First-principles data

crystal	space group	method	remark	formation energy [eV/atom]	measured
Hg3SSe2	Cmc2_1	PBEsol	-	-0.2	-
ordered AlP0.6As0.4	C2	HSE06	doubtful: it includes the strain energy of another functional's geometry	-0.7	-
SeO2 (selenium dioxide)	P4_12_12	MACE-MPA-0 (machine-learned potential)	-	-0.8	SeO2 (P42/mbc): formation enthalpy = -225.4 kJ/mol, or -0.7787 eV/atom (298 K)
Sc4Fe2Si3Ge	Cm	r2SCAN	-	-0.6	-
Cu2CaP2	P4/nmm	MACE-MPA-0 (machine-learned potential)	-	-0.6	-
AlCoTaLi	F-43m	PBEsol	-	-0.3	-
Sn5PbTe6	C2/m	PBEsol	-	-0.3	-
BiYSe	P4/nmm	PBEsol	-	-1.3	-
Mn2Co3PtNi2	Cmmm	AM05	doubtful: it includes the strain energy of another functional's geometry	0.0	-
Al16Rh7Ti6	Fm-3m	r²SCAN+rVV10	-	-0.8	-
Bi2Pd4InSb	Imm2	PBEsol	-	-0.4	-
InBi2SbTe6	Imm2	r2SCAN	doubtful: it includes the strain energy of another functional's geometry	-0.1	-